Simulation summary

Q: What does at 0 K, the Pockels tensor give for orpiment (arsenic(III) sulfide) (P21/c, No. 14)?
A: The largest linear electro-optic coefficient at constant strain is 0.00 pm/V, the clamped (n³r/ε)_max with ε along the field is 0.00 pm/V and the maximum clamped electro-optic figure of merit n³r is 0.00 pm/V.

Q: What does r2SCAN meta-GGA give for monoclinic Cu10 In7 (C2/m, No. 12)?
A: The elastic shear modulus is 48 GPa and the elastic modulus (E) is 125 GPa.

Q: What does DFT (PBEsol) give for tetragonal Mg2 Ru1 Y3 (P4/mmm, No. 123)?
A: The phonon-limited electrical resistivity at 300 K in the lowest-resistivity direction is 40.55 μΩ cm, the ratio of the resistivity along the least conductive direction to that along the most conductive is 1.24, the electron-phonon resistivity at 77 K in the Ziman approximation is 8.05 μΩ cm, the temperature coefficient of resistivity (TCR) due to electron-phonon scattering at 300 K is 0.352 % per K, the Drude relaxation time at 300 K is 11.4 fs and the ħω_p (PBEsol) is 3.14 eV.

Task: estimate the HSE06 hybrid DFT result for tetragonal Be1 Ge1 P2 (I-42d, No. 122).
Answer: calculated smallest direct gap 1.90 eV, calculated E_g (with SOC) 1.56 eV, theoretical density 3.43 g/cm³ and energy above the convex hull of competing phases -39 meV atom⁻¹

Q: What does HSE06 hybrid DFT give for triclinic Ba3 Ga4 O9 (P-1, No. 2)?
A: The magnetization M is 0.00 μB/atom.

Q: What does r2SCAN meta-GGA give for ordered inverse spinel magnesium indium oxide (P4122, No. 91)?
A: The enthalpy of formation is -2.15 eV atom⁻¹.

Task: estimate the r2SCAN meta-GGA result for the (101) facet of orthorhombic P3 Pd3 Zr2 (Pnma, No. 62).
Answer: workfunction 4.94 eV

Task: estimate the r2SCAN+rVV10 result for triclinic Cr5 O24 P6 Zn2 (P-1, No. 2).
Answer: theoretical density 4.00 g/cm³, energy above the convex hull of competing phases 7 meV atom⁻¹ and cohesion energy 5.40 eV atom⁻¹

Q: What does r2SCAN meta-GGA give for cubic Er4 Ge6 Os7 (Im-3m, No. 229) (remark: 4f moments left out)?
A: The magnetization M is 0.00 μB/atom.

Task: estimate the HSE06 hybrid DFT result for R-Nb2O5 (C2/m) (temperature: 300).
Answer: lattice thermal conductivity along the most conductive direction at 300 K from the Boltzmann transport equation with HSE06 11.96 W/(m·K), direction-averaged LTC in the isotopically pure limit at 300 K (phonon BTE at the HSE06 level) 10.23 W/(m·K), 4ph share of the total scattering rate of heat-carrying phonons at 300 K (HSE06 phonon BTE) 8.1 %, phonon mean free path at 50% cumulative lattice thermal conductivity at 300 K (BTE, HSE06) 28.0 nm, aa component of the lattice thermal conductivity tensor at 300 K (phonon Boltzmann equation, DFT-HSE06) 8.07 W/(m·K) and κ_L along b at 300 K (BTE, HSE06) 11.96 W/(m·K)
Experimentally, Nb2O5 (amorphous) has a thermal conductivity of 1 W/(m K) (film, 298 K, before heating, picosecond thermoreflectance).

Q: What does HSE06 hybrid DFT give for ScInS3 (I41/amd)?
A: The cell volume per atom is 23.4 Å3/atom.

Task: estimate the r2SCAN meta-GGA result for Sc5NbN4 (C2/m).
Answer: theoretical density 4.54 g/cm³, energy above the convex hull of competing phases 176 meV atom⁻¹, cohesion energy 6.16 eV atom⁻¹ and total DOS at the Fermi energy 0.28 per eV per atom

Q: What does r2SCAN meta-GGA give for KSmO2 (R-3m)?
A: The cell volume per atom is 17.1 Å3/atom.

Q: What does r2SCAN meta-GGA give for orthorhombic Al1 Fe2 Sc6 (Immm, No. 71)?
A: The theoretical density is 3.70 g/cm³, the energy above the convex hull of competing phases is 54 meV atom⁻¹, the cohesion energy is 4.25 eV atom⁻¹ and the total DOS at the Fermi energy is 0.77 per eV per atom.

Q: What does r2SCAN meta-GGA give for O3-type sodium chromite?
A: The enthalpy of formation is -2.29 eV atom⁻¹.
Measurements on it find a formation enthalpy of -876.5 kJ/mol, or -2.271 eV/atom (hexagonal, 298 K).

Q: What does r2SCAN meta-GGA give for orthorhombic Au1 La4 Rh3 (Pmm2, No. 25)?
A: The enthalpy of formation is -0.80 eV atom⁻¹.

Q: What does r2SCAN meta-GGA give for the (101) facet of orthorhombic Ge5 Pd3 Pr2 (Ibam, No. 72)?
A: The workfunction is 4.01 eV.

Task: estimate the r2SCAN+rVV10 with independent particles and HSE06's gap, at long wavelengths result for orthorhombic Ge4 Se3 Te1 (Pmn21, No. 31).
Answer: static birefringence Δn (IPA) 0.995 and index of refraction n(λ → ∞) at the independent-particle level 5.32

Task: estimate the strained cells' stresses (r2SCAN) result for sulvanite-type copper tantalum sulfide.
Answer: P-wave modulus (AMSET input) 78 GPa

Task: estimate the r2SCAN meta-GGA result for LuAuSn (F-43m).
Answer: calculated bandgap 0.00 eV

Q: What does r2SCAN meta-GGA give for monoclinic Fe3 Ni1 P4 (Pm, No. 6)?
A: The elastic shear modulus is 124 GPa and the elastic modulus (E) is 297 GPa.

Q: What does r2SCAN meta-GGA give for tetragonal Mg3 Pt12 Sb1 (P4/mmm, No. 123)?
A: The magnetization M is 0.00 μB/atom.

Q: What does phonons at Γ and the response to a field (r2SCAN) give for tetragonal tristrontium aluminate (Sr3Al2O6) (I4/mmm, No. 139)?
A: The static dielectric constant used in AMSET is 12.3 and the effective polar phonon frequency in energy units is 66 meV.

Q: What does r2SCAN meta-GGA give for orthorhombic As1 Cd1 P1 (Pna21, No. 33) (temperature: 300)?
A: The c-axis phonon thermal conductivity κ_ph at T = 300 K (Boltzmann transport equation, r²SCAN meta-GGA) is 7.48 W/(m·K).

Task: estimate the r2SCAN meta-GGA result for rhombohedral Ga1 Ir1 Sr2 (R3m, No. 160).
Answer: ratio of the second-largest to the largest principal plasma energy 1, flat-surface absorptance averaged over the solar spectrum 44 %, luminous transmittance in daylight (10 nm film) 35 %, plasmonic quality factor −ε_1/ε_2 at 633 nm 0.02, 633 nm reflectivity 40 % and difference in %R between polarizations (λ = 633 nm) 27 points

Task: estimate the r2SCAN meta-GGA result for tetragonal Ag2 Cu1 Sb1 Te4 (I-42m, No. 121).
Answer: elastic shear modulus 13 GPa and elastic modulus (E) 35 GPa

Task: estimate the DFT (PBEsol) result for LaMgGa (P-62m).
Answer: theoretical density 5.23 g/cm³, energy above the convex hull of competing phases -48 meV atom⁻¹ and total DOS at the Fermi energy 0.26 per eV per atom

Q: What does r2SCAN meta-GGA give for the (112) facet of tetragonal Fe7 Ge1 (I4/mmm, No. 139)?
A: The E_surf is 2.10 J/m2.

Q: What does r2SCAN meta-GGA give for rhombohedral Cd1 Mg1 O2 (R-3m, No. 166)?
A: The magnetization M is 0.00 μB/atom.

Task: estimate the r2SCAN+rVV10 result for CsAgNpS3 (Cmcm) (remark: the magnetic order is undecided).
Answer: largest atomic magnetic moment 2.99 μB and μ_0M 0.22 T

Q: What does r2SCAN meta-GGA give for cubic tantalum monocarbide?
A: The theoretical density is 14.43 g/cm³, the energy above the convex hull of competing phases is -30 meV atom⁻¹, the cohesion energy is 8.44 eV atom⁻¹ and the total DOS at the Fermi energy is 0.30 per eV per atom.
In experiments on it, the density is 14.48 g/cm³ (theoretical density) and the cohesive energy is 8.49 eV per atom (NaCl type).

Task: estimate the strained cells' stresses (r2SCAN) result for monoclinic Cu2 Mg1 Se3 Si1 Te1 (Cm, No. 8).
Answer: P-wave modulus (AMSET input) 95 GPa